{"compound": "bare (111)-oriented iridium surface", "system": "surface Ir atom (bonded to H and 9 Ir, and to 2 B of the adsorbate; 0.2 Å above the adsorbate-free surface's top heavy atom) beside reacted B2H6 (split into B2H3 (on Ir) and 3 × H (on Ir)), surface concentration Γ = 0.98 nm⁻²", "method": "r²SCAN on r²SCAN+rVV10 geometries", "remark": "other products may be lower", "Bader atomic charge q(Ir) in the electronic ground state [e]": -0.20, "Bader charge of Ir with the core hole (hole charge included) [e]": -0.34}